Computed values

- gamma-GaSe: r²SCAN+D4 heat of formation -0.68 eV atom⁻¹ [lab value: GaSe (phase not stated): formation enthalpy -38.5 kcal/mol, or -0.835 eV/atom (298 K)]
- Si: silicon with 1 In and 2 Si added, in charge state +2, structure 2dfcf1: PBEsol E − E<sub>initial</sub> 2.46 eV